First-principles data

formula	system	functional	remark	⁶⁷Zn NMR quadrupolar coupling parameter C_Q [MHz]	electric field gradient asymmetry parameter
amorphous InGaZnO4 of low density (4.75 g/cm³)	Zn atom (neighbours O at 1.85, 1.90 and 1.94 Å; nearest metal Ga at 2.99 Å; 2.65 Å from the defect) at interstitial H (charge +1; as a hydroxyl; nearest metals Ga at 2.4 Å, Zn at 2.5 Å, Zn at 2.7 Å, Zn at 2.7 Å and Zn at 3.2 Å)	LAK on r2SCAN geometries	such values missed their lab check; a learned potential made the glass	51.2	0.47